First-principles data

MgCoMn3O8 (R-3m); r²SCAN+U shifted to the HSE06 gap; refractive index extrapolated to infinite wavelength 2.31; ε_inf 5.32; refractive index at 589 nm 2.48; Δn(λ → ∞) 0.345; Δn(589 nm) 0.434; E_onset (direct absorption, α = 1/μm) 2.67 eV
trigonal RuSrLiF6 (P312); r²SCAN shifted to the HSE06 gap; refractive index extrapolated to infinite wavelength 1.52; ε_inf 2.30; refractive index at 589 nm 1.53; Δn(λ → ∞) 0.013; Δn(589 nm) 0.013; V_d 60
tetragonal BiAgCaF6 (P42nm); r²SCAN shifted to the HSE06 gap; refractive index extrapolated to infinite wavelength 1.58; ε_inf 2.51; refractive index at 589 nm 1.60; Δn(λ → ∞) 0.036; Δn(589 nm) 0.038; V_d 45
AlSe2 (C2/m); r²SCAN+rVV10 shifted to the HSE06 gap; refractive index extrapolated to infinite wavelength 2.61; ε_inf 6.82; refractive index at 589 nm 2.88; Δn(λ → ∞) 0.398; Δn(589 nm) 0.593; E_onset (direct absorption, α = 1/μm) 2.34 eV
CsLiPaS3 (Cmcm); r²SCAN+rVV10 shifted to the HSE06 gap; refractive index extrapolated to infinite wavelength 2.10; ε_inf 4.40; refractive index at 589 nm 2.19; Δn(λ → ∞) 0.153; Δn(589 nm) 0.189; E_onset (direct absorption, α = 1/μm) 2.33 eV
cubic TlRbFr2Br6 (Fm-3m); r²SCAN+rVV10 shifted to the HSE06 gap; refractive index extrapolated to infinite wavelength 1.81; ε_inf 3.27; refractive index at 589 nm 1.88; E_onset (direct absorption, α = 1/μm) 3.07 eV; calculated optical absorption onset relative to E_g 0.32 eV; E_onset (direct absorption, α = 10/μm) 3.48 eV
orthorhombic Mn2GeSe4 (Pnma); r²SCAN shifted to the HSE06 gap; refractive index extrapolated to infinite wavelength 2.75; ε_inf 7.56; refractive index at 589 nm 3.18; Δn(λ → ∞) 0.201; Δn(589 nm) 0.410; E_onset (direct absorption, α = 1/μm) 1.88 eV
orthorhombic Pd3K6Br4Cl8 (Amm2); r²SCAN+rVV10 shifted to the HSE06 gap; refractive index extrapolated to infinite wavelength 1.78; ε_inf 3.18; refractive index at 589 nm 1.83; Δn(λ → ∞) 0.259; Δn(589 nm) 0.312; E_onset (direct absorption, α = 1/μm) 3.66 eV
CuZnCl3 (C2/m); r²SCAN+rVV10 shifted to the HSE06 gap; refractive index extrapolated to infinite wavelength 1.82; ε_inf 3.33; refractive index at 589 nm 1.86; Δn(λ → ∞) 0.057; Δn(589 nm) 0.065; V_d 33
rhombohedral VRbFr2F6 (R-3m); r²SCAN+U shifted to the HSE06 gap; refractive index extrapolated to infinite wavelength 1.54; ε_inf 2.37; refractive index at 589 nm 1.55; V_d 82; E_onset (direct absorption, α = 1/μm) 7.28 eV; calculated optical absorption onset relative to E_g 3.58 eV
monoclinic BiNaCs2Br6 (P21/c); r²SCAN shifted to the HSE06 gap with spin–orbit coupling; refractive index extrapolated to infinite wavelength 1.96; ε_inf 3.82; refractive index at 589 nm 2.07; Δn(λ → ∞) 0.005; Δn(589 nm) 0.006; V_d 9.8
trigonal CrNiRbCl6 (P312); r²SCAN+U+rVV10 shifted to the HSE06 gap; refractive index extrapolated to infinite wavelength 1.76; ε_inf 3.11; refractive index at 589 nm 1.80; Δn(λ → ∞) 0.033; Δn(589 nm) 0.041; V_d 26
rhombohedral RhSmSr3O6 (R-3c); r²SCAN shifted to the HSE06 gap; refractive index extrapolated to infinite wavelength 2.05; ε_inf 4.19; refractive index at 589 nm 2.10; Δn(λ → ∞) 0.117; Δn(589 nm) 0.130; V_d 29
trigonal SrCs3Ge2Cl9 (P-3m1); r²SCAN+rVV10 shifted to the HSE06 gap; refractive index extrapolated to infinite wavelength 1.92; ε_inf 3.68; refractive index at 589 nm 2.00; Δn(λ → ∞) 0.011; Δn(589 nm) 0.017; V_d 13
hexagonal SnMgBa (P63/mmc); r²SCAN shifted to the HSE06 gap; refractive index extrapolated to infinite wavelength 4.28; ε_inf 18.3; refractive index at 589 nm 3.19; Δn(λ → ∞) 0.012; Δn(589 nm) 0.535; E_onset (direct absorption, α = 1/μm) 0.56 eV
monoclinic ordered AgIn0.5Ga0.5TeSe (C2); r²SCAN+rVV10 shifted to the HSE06 gap; refractive index extrapolated to infinite wavelength 2.88; ε_inf 8.27; refractive index at 589 nm 3.23; Δn(λ → ∞) 0.022; Δn(589 nm) 0.064; E_onset (direct absorption, α = 1/μm) 1.21 eV
monoclinic K2Rb3AtO6 (C2/m); r²SCAN shifted to the HSE06 gap; refractive index extrapolated to infinite wavelength 1.77; ε_inf 3.12; refractive index at 589 nm 1.82; Δn(λ → ∞) 0.017; Δn(589 nm) 0.022; E_onset (direct absorption, α = 1/μm) 3.10 eV
CsCaErBr6 (P312); r²SCAN+rVV10 shifted to the HSE06 gap; refractive index extrapolated to infinite wavelength 1.69; ε_inf 2.86; refractive index at 589 nm 1.72; Δn(λ → ∞) 0.003; Δn(589 nm) 0.003; V_d 34
Ca3CdON2 (P4/mmm); r²SCAN shifted to the HSE06 gap; refractive index extrapolated to infinite wavelength 2.40; ε_inf 5.75; refractive index at 589 nm 2.70; Δn(λ → ∞) 0.507; Δn(589 nm) 0.734; E_onset (direct absorption, α = 1/μm) 2.23 eV
orthorhombic Mg2SrNaF7 (Imma); r²SCAN shifted to the HSE06 gap; refractive index extrapolated to infinite wavelength 1.39; ε_inf 1.93; refractive index at 589 nm 1.40; Δn(λ → ∞) 0.002; Δn(589 nm) 0.002; V_d 110
rhombohedral TlMgS2O8 (R-3); r²SCAN shifted to the HSE06 gap; refractive index extrapolated to infinite wavelength 2.75; ε_inf 7.59; Δn(λ → ∞) 1.356; Δn(589 nm) 0.889; E_onset (direct absorption, α = 1/μm) 1.00 eV; calculated optical absorption onset relative to E_g 0.13 eV
triclinic C12H13N3O (P-1); r²SCAN+rVV10 shifted to the HSE06 gap; refractive index extrapolated to infinite wavelength 1.76; ε_inf 3.08; refractive index at 589 nm 1.80; Δn(λ → ∞) 0.402; Δn(589 nm) 0.464; V_d 21
trigonal GaNaRb2Cl6 (P-3m1); r²SCAN+rVV10 shifted to the HSE06 gap; refractive index extrapolated to infinite wavelength 1.67; ε_inf 2.78; refractive index at 589 nm 1.69; Δn(λ → ∞) 0.005; Δn(589 nm) 0.006; V_d 43
rhombohedral CoNiY2O6 (R-3); r²SCAN+U shifted to the HSE06 gap; refractive index extrapolated to infinite wavelength 2.72; ε_inf 7.39; refractive index at 589 nm 3.88; Δn(λ → ∞) 0.052; Δn(589 nm) 0.051; E_onset (direct absorption, α = 1/μm) 2.08 eV
Ca2FeReO6 (P21/c); r²SCAN+U shifted to the HSE06 gap; refractive index extrapolated to infinite wavelength 3.15; ε_inf 9.90; Δn(λ → ∞) 0.254; Δn(589 nm) 0.417; E_onset (direct absorption, α = 1/μm) 1.03 eV; calculated optical absorption onset relative to E_g 0.17 eV
rhombohedral TlPrS2O8 (R-3); r²SCAN shifted to the HSE06 gap; refractive index extrapolated to infinite wavelength 1.71; ε_inf 2.91; refractive index at 589 nm 1.73; Δn(λ → ∞) 0.010; Δn(589 nm) 0.011; V_d 51
Ba4Pt3O9 (P1); r²SCAN shifted to the HSE06 gap; refractive index extrapolated to infinite wavelength 2.19; ε_inf 4.81; refractive index at 589 nm 2.26; Δn(λ → ∞) 0.175; Δn(589 nm) 0.204; V_d 22
hexagonal CoOHCl (P63mc); r²SCAN+U+rVV10 shifted to the HSE06 gap; refractive index extrapolated to infinite wavelength 1.86; ε_inf 3.45; refractive index at 589 nm 1.89; Δn(λ → ∞) 0.001; Δn(589 nm) 0.002; V_d 39
La4Co3O9 (Pnma); r²SCAN+U shifted to the HSE06 gap; refractive index extrapolated to infinite wavelength 2.12; ε_inf 4.50; refractive index at 589 nm 2.18; Δn(λ → ∞) 0.041; Δn(589 nm) 0.044; V_d 26
monoclinic MgCsSbS3 (P21/m); r²SCAN+rVV10 shifted to the HSE06 gap; refractive index extrapolated to infinite wavelength 2.34; ε_inf 5.49; refractive index at 589 nm 2.56; Δn(λ → ∞) 0.365; Δn(589 nm) 0.537; E_onset (direct absorption, α = 1/μm) 2.63 eV
ZrBr2Cl6 (C2/c); r²SCAN+rVV10 shifted to the HSE06 gap; refractive index extrapolated to infinite wavelength 1.98; ε_inf 3.92; refractive index at 589 nm 2.06; Δn(λ → ∞) 0.362; Δn(589 nm) 0.430; V_d 16
pyrite-type MgO2; r²SCAN shifted to the HSE06 gap; refractive index extrapolated to infinite wavelength 1.66; ε_inf 2.76; refractive index at 589 nm 1.67; V_d 67; E_onset (direct absorption, α = 1/μm) 6.50 eV; calculated optical absorption onset relative to E_g 0.14 eV